hybrid DFT (HSE06) run on Ni5Ge (nickel germanide) (space group Cmme) finished: calculated band gap = 0.0 eV
hybrid DFT (HSE06) run on cobalt aluminide (CoAl) (space group P3m1), (11-20) slab, 5.3 Å thin film finished: calculated band gap = 0.0 eV; vs experimental value: bulk CoAl (Pm-3m): band gap 0 eV (metallic, no gap)
hybrid DFT (HSE06) run on MgSnPAs (space group Cc), (0 1 0) slab, 12.7 Å thin film finished: calculated band gap = 1.7 eV
HSEsol run on Zr-Fe compound Zr3Fe (space group Cmcm), (1 0 0) slab, 6.5 Å thin film finished: calculated band gap = 0.0 eV
mBEEF run on Ta-Rh-Pt compound Ta5RhPt4 (space group P4/mmm) finished: calculated band gap = 0.0 eV
PBEsol+DMFT run on Sr-Nb-Ir compound SrNbIr (space group P4/nmm), (1 0 0) slab, 4.5 Å thin film finished: calculated band gap = 0.0 eV
DFT (LDA) run on Mg-Zr-Co compound MgZrCo2 (space group Fm-3m), (1 1 0) slab, 4.3 Å thin film finished: calculated band gap = 0.0 eV
PBE0 run on CdZn3S3Se (space group P1) finished: calculated band gap = 3.3 eV
hybrid DFT (HSE06) run on CsRb4I5 (space group Immm), (100) surface, 7.8 Å film finished: calculated band gap = 4.1 eV
optB88-vdW run on BaSrRu2O6 (space group Imm2) finished: calculated band gap = 0.0 eV
hybrid DFT (HSE06) run on Ta2Mo2C3 (tantalum molybdenum carbide) (space group C2/m), (0 1 0) slab, 6.2 Å thin film finished: calculated band gap = 0.0 eV
DFT (PBEsol) run on In4PAs3 (space group Cm), (0 1 0) slab, 8.5 Å thin film finished: calculated band gap = 0.9 eV
DFT (r2SCAN) run on ThFe2Si2 (thorium iron silicide) (space group I4/mmm), (1 0 0) slab, 4.0 Å thin film finished: calculated band gap = 0.0 eV
GW (G0W0 from PBEsol) run on wolframite-type gallium niobate, (0 1 0) slab, 5.6 Å thin film (remark: doubtful: the cells may differ in a second way, such as a distortion that only some of them made, so their differences needn't come from the stated change) finished: calculated band gap = 6.2 eV
DD-RSH-CAM run on C14N2H6SeS (space group P1) finished: calculated band gap = 2.7 eV
PBEsol+DMFT run on Fe-Ni compound Fe3Ni (space group R-3m), (0001) slab, 4.8 Å thin film finished: calculated band gap = 0.0 eV
hybrid DFT (HSE06) run on Pt-Pd compound Pt5Pd3 (space group P4/mmm), (1 1 0) slab, 5.9 Å thin film finished: calculated band gap = 0.0 eV
DFT (PBEsol) run on MoSi2-type Au2Al (space group I4/mmm), (101) surface, 9.3 Å film finished: calculated band gap = 0.0 eV; vs experimental value: bulk Au2Al (phase not stated): band gap 0 eV (metallic, no gap)
PBEsol+DMFT run on MnHgTe2 (space group R-3m), (11-20) surface, 3.8 Å film finished: calculated band gap = 0.8 eV
optPBE-vdW run on BaAu2GeTe4 (space group I222), (0 1 0) slab, 7.9 Å thin film finished: calculated band gap = 1.3 eV
hybrid DFT (HSE06) run on IrGe (iridium germanide) (space group Pnma), (1 0 0) slab, 13.9 Å thin film finished: calculated band gap = 0.0 eV; vs experimental value: bulk IrGe (B13, MnP type, Pnma): band gap 0 eV (a metal, no gap)
HISS run on In2MnTeO8 (space group Cmmm) finished: calculated band gap = 2.8 eV
hybrid DFT (HSE06) run on GeSi4 (space group I41/amd), (0 0 1) slab, H-capped slab of thickness 13.7 Å finished: calculated band gap = 1.5 eV; vs experimental value: Si0.8Ge0.2 (alloy, amorphous): optical gap 1.62 eV (film, hydrogenated (a-Si1-xGex:H), glow discharge)
HSE12s run on Zr-Al compound Zr2Al3 (space group P4/m), (1 1 0) slab, 14.0 Å thin film finished: calculated band gap = 0.0 eV
HISS run on Ag5Se (space group P-62m), (10-10) surface, 8.7 Å film finished: calculated band gap = 0.0 eV
r²SCAN+D3(BJ) run on Nb3Ag2 (space group I4/mmm), (110) surface, 4.7 Å film finished: calculated band gap = 0.0 eV
DFT (PBEsol) run on La2WN4 (lanthanum tungsten nitride) (space group Fddd) finished: calculated band gap = 1.4 eV
hybrid DFT (HSE06) run on Pd-Cu-Sn compound PdCuSn (space group I4/mmm), (0 0 1) slab, 13.5 Å thin film finished: calculated band gap = 0.0 eV
DFT (r2SCAN) run on Sr-Au-Zn-Al compound SrAu2ZnAl (space group F222) finished: calculated band gap = 0.0 eV
HSE03 run on SrCa2Te3 (space group Immm), (010) surface, 12.8 Å film finished: calculated band gap = 2.4 eV
HISS run on Sr5Si4 (strontium silicide) (space group C2/m), (0 1 0) slab, 7.2 Å thin film finished: calculated band gap = 0.0 eV
hybrid DFT (HSE06) run on La-Zn-In compound La3ZnIn2 (space group P-3m1), (10-10) slab, 9.4 Å thin film finished: calculated band gap = 0.0 eV